Calculated properties

Compound	Symmetry	Case	Method	Result
Ge3 Te4	R-3m, rhombohedral	-	HSE06+D3	share of the heat-carrying phonons' scattering that is by four-phonon collisions at 300 K by the Boltzmann equation in HSE06 7.7 %; free path beyond which half of the heat is carried at 300 K by the Boltzmann equation in HSE06 13.8 nm; rise in the lattice thermal conductivity in HSE06 at 300 K with one isotope of each element 1.6 %
Ga1 In3 Sb4	P-43m, cubic	temperature: 300	hybrid DFT (HSE06)	share of the heat-carrying phonons' scattering that is by four-phonon collisions at 300 K by the Boltzmann equation in HSE06 17.6 %; free path beyond which half of the heat is carried at 300 K by the Boltzmann equation in HSE06 210.9 nm
CuGeAsTe	Pmn21	temperature: 300	hybrid DFT (HSE06)	share of the heat-carrying phonons' scattering that is by four-phonon collisions at 300 K by the Boltzmann equation in HSE06 12.3 %; free path beyond which half of the heat is carried at 300 K by the Boltzmann equation in HSE06 104.0 nm
Gd2 Hg1 O4	P-3m1, trigonal	temperature: 300	hybrid DFT (HSE06)	share of the heat-carrying phonons' scattering that is by four-phonon collisions at 300 K by the Boltzmann equation in HSE06 6.9 %; free path beyond which half of the heat is carried at 300 K by the Boltzmann equation in HSE06 49.8 nm
Zr2MoO6	P-1	temperature: 300	hybrid DFT (HSE06)	share of the heat-carrying phonons' scattering that is by four-phonon collisions at 300 K by the Boltzmann equation in HSE06 2.1 %; free path beyond which half of the heat is carried at 300 K by the Boltzmann equation in HSE06 49.2 nm
Ge2Te3	P-31m	-	HSE06+D3	share of the heat-carrying phonons' scattering that is by four-phonon collisions at 300 K by the Boltzmann equation in HSE06 6.0 %; free path beyond which half of the heat is carried at 300 K by the Boltzmann equation in HSE06 22.8 nm
Sn3 Te4	R-3m, rhombohedral	-	HSE06+D3	share of the heat-carrying phonons' scattering that is by four-phonon collisions at 300 K by the Boltzmann equation in HSE06 8.2 %; free path beyond which half of the heat is carried at 300 K by the Boltzmann equation in HSE06 18.5 nm; rise in the lattice thermal conductivity in HSE06 at 300 K with one isotope of each element 1.4 %
Ag2 Ge1 Hg1 Te4	I-42m, tetragonal	temperature: 300	hybrid DFT (HSE06)	share of the heat-carrying phonons' scattering that is by four-phonon collisions at 300 K by the Boltzmann equation in HSE06 28.6 %; free path beyond which half of the heat is carried at 300 K by the Boltzmann equation in HSE06 56.0 nm